{"formula": "In5PAs2Sb2", "sg": "Imm2", "case": "-1.5% biaxial strain in the (001) plane", "xc": "DFT (PBE)", "volume [Å^3/atom]": 31.1}
{"formula": "molybdenum (Mo)", "sg": "Im-3m", "xc": "SevenNet-0 (machine-learned potential)", "Voigt–Reuss–Hill shear modulus [GPa]": 15.97, "Young's modulus (Voigt–Reuss–Hill average) [GPa]": 46.93, "elastic constant C11 [GPa]": 321.0, "elastic constant C12 [GPa]": 217.3, "elastic constant C44 [GPa]": 5.19, "experiment": "shear modulus = 117 GPa (297 K), Young's modulus = 343 GPa (bcc), C11 = 460 GPa (bcc, single crystal, 298 K), C12 = 176 GPa (bcc, single crystal, 298 K), C44 = 110 GPa (bcc, single crystal, 298 K)"}
{"formula": "Br2PPbSc", "sg": "P-6m2", "xc": "LAK", "computed band gap [eV]": 1.37}
{"formula": "Pd", "sg": "Fm-3m", "xc": "PW91", "bulk modulus K [GPa]": 173, "experiment": "bulk modulus = 180.8 GPa (298 K, isothermal)"}
{"formula": "SbFeO3", "sg": "R3m", "xc": "revTPSS", "remark": "not the ground state; doubtful: it includes the strain energy of another functional's geometry", "formation energy [eV atom⁻¹]": -1.16}
{"formula": "YIn2Al2N5", "sg": "Cm", "case": "-1% uniaxial strain along [010]", "xc": "RPBE", "hole conductivity effective mass (directional harmonic mean) [m₀]": 1.377}
{"formula": "R-phase bismuth ferrite", "case": "-2.25% (0001) biaxial strain", "xc": "HSE06 hybrid DFT", "magnetization M [μB/atom]": 0.00, "experiment": "BiFeO3 (perovskite): saturation moment per atom = 0.01 μB (in a saturating field, 5 K, weak ferromagnetism of canted antiferromagnet, epitaxial film, SQUID magnetometry)"}
{"formula": "ordered Hf0.25Zr0.25Ti0.5O2", "sg": "I-4m2", "xc": "DFT (PBEsol)", "unit-cell parameter a [Å]": 6.764, "unit-cell parameter c [Å]": 6.341, "crystallographic density Dx [g/cc]": 5.650, "average nearest-neighbor distance [Å]": 1.848}
{"formula": "zinc-blende ZnS", "sg": "F-43m", "case": "under +1.5% shear between [110] and [001]", "xc": "DFT (PBEsol)", "average nearest-neighbor distance [Å]": 2.316, "minimum first-shell distance around Zn [Å]": 2.316, "d_max from Zn to its first coordination shell [Å]": 2.325}
{"formula": "In4Ga2P3As3", "sg": "Cm", "case": "+5.4% shear strain between [001] and [010]", "xc": "HSE06+D3(BJ)", "computed min. direct gap [eV]": 0.911}
{"formula": "ClCu3S3Te", "sg": "R3m", "case": "under +4.5% shear between [1-100] and [11-20]", "xc": "DFT (PBEsol)", "remark": "doubtful", "hole conductivity effective mass (directional harmonic mean) [m₀]": 0.826}
{"formula": "Al2Ru", "sg": "I4/mmm", "case": "at 15 gigapascals", "xc": "TPSS", "volume [Å^3/atom]": 12.9}
{"formula": "LiAgSbNbO6", "sg": "R3", "xc": "SevenNet-l3i5+D3(BJ) (machine-learned potential)", "volume [Å^3/atom]": 11.5}
{"formula": "Ag3Cu2NiSn2", "sg": "Pm", "case": "+3% (001) biaxial strain", "xc": "DFT (PBEsol)", "d_max from Ni to its first coordination shell [Å]": 3.228, "lattice strain perpendicular to the (001) planes [%]": -2.905}
{"formula": "SbScSeTe2", "sg": "R3m", "xc": "DFT-LDA", "minimum optical phonon frequency ω_min at the Γ point (imaginary modes negative) [cm-1]": 46.78}
{"formula": "ordered Ga0.5Al0.5As0.5Sb0.5", "sg": "R3m", "xc": "DFT (PBE)", "remark": "without LO-TO splitting", "maximum zone-center phonon frequency (no LO-TO splitting) [cm-1]": 345}
{"formula": "Ba2LaO6Ta", "sg": "R-3", "case": "-2.25% [0001] uniaxial strain", "xc": "HSE06@PBE", "computed band gap [eV]": 5.23}
{"formula": "MnO8TlW2", "sg": "P2/c", "xc": "r2SCAN meta-GGA", "largest atomic spin magnetic moment [μB]": 4.440}
{"formula": "ordered InTe0.5Se0.25S0.25", "sg": "P3m1", "xc": "r2SCAN+D3(BJ)", "computed band gap [eV]": 0.49}
{"formula": "ordered W0.5Mo0.5Se0.25Te1.75", "sg": "Pm", "xc": "rVV10", "volume [Å^3/atom]": 26.3}
{"formula": "Ru3Co2", "sg": "P-3m1", "xc": "DFT-LDA", "DOS within ~0.2 eV of EF [states/eV per atom]": 1.583, "spin polarisation near the Fermi level [%]": -22.18, "largest atomic spin magnetic moment [μB]": 0.646}
{"formula": "Eu2Fe12Co5", "sg": "R-3m", "xc": "PBE+U", "largest atomic spin magnetic moment [μB]": 6.730}
{"formula": "cubic strontium titanate", "case": "-2% [110] uniaxial strain", "xc": "r2SCAN+rVV10", "strain-induced change in total energy [meV atom⁻¹]": 4.690, "σ (uniaxial, tension positive) [GPa]": -6.389}
{"formula": "Ge2TiO6", "sg": "I4/mmm", "xc": "DFT (PBE)", "remark": "doubtful", "DOS within ~0.2 eV of EF [states/eV per atom]": 0.057}
{"formula": "Eu3Rh2Si2", "sg": "Pbcm", "xc": "PBE+U", "formation energy [eV atom⁻¹]": -0.64}
{"formula": "CaSO4", "sg": "F-43m", "xc": "DFT (PBEsol)", "unit-cell parameter a [Å]": 8.465, "crystallographic density Dx [g/cc]": 1.491, "average nearest-neighbor distance [Å]": 1.599, "minimum first-shell distance around Ca [Å]": 2.184, "d_max from Ca to its first coordination shell [Å]": 2.184, "experiment": "CaSO4 (anhydrite, Cmcm): density = 2.93 g/cm³ (given as specific gravity)"}
{"formula": "P4SeTi2", "sg": "P-6m2", "xc": "DFT-LDA", "remark": "doubtful: it includes the strain energy of another functional's geometry", "formation energy [eV atom⁻¹]": -0.06}
{"formula": "L12 hafnium trialuminide", "xc": "DFT-LDA", "computed band gap [eV]": 0.00, "experiment": "HfAl3 (I4/mmm): band gap = 0 eV (metallic, no gap)"}
{"formula": "VFeNiSi", "sg": "I-4m2", "case": "at 16 GPa", "xc": "DFT (PBEsol)", "magnetization M [μB/atom]": 0.00}
{"formula": "osbornite (titanium nitride)", "case": "+1% [001] uniaxial strain", "xc": "DFT (PBE)", "minimum optical phonon frequency ω_min at the Γ point (imaginary modes negative) [cm-1]": 471.7}
{"formula": "Al2S3", "sg": "R-3c", "case": "+3% biaxial strain in the (0001) plane", "xc": "DFT (PBEsol)", "computed band gap [eV]": 2.29, "experiment": "unstrained Al2S3 (P61): band gap = 4.1 eV"}
{"formula": "CoCuTi2", "sg": "P4/mmm", "case": "-2% (100) biaxial strain", "xc": "DFT (PBE)", "magnetization M [μB/atom]": 0.07}